r2SCAN on r2SCAN+rVV10 geometries predicts that a surface Rh atom (bonded to 9 Rh, and to Cl of the adsorbate; level with the adsorbate-free surface's top heavy atom; one of 4 alike) beside the adsorbed product of the step SiCl4 → SiCl3* + Cl* on uncovered (111) face of rhodium (coverage 1.01 per nm²) (remark: the product may have lower forms) has a ground-state Bader charge of Rh of 0.07 e and a Bader atomic charge q(Rh) in the core-hole final state, hole charge counted of -0.05 e.